First-principles data

We ran r²SCAN on vacancy-assisted Ir migration in copper dialuminide (I4/mcm, No. 140) (begun from Ir on an Al site and an Al vacancy, lowest pair configuration with Ir relocated to an Cu site) (remark: this method missed its lab check; a lower, disordered structure isn't counted) and found that its diffusion activation energy at constant vacancy concentration is 0.91 eV.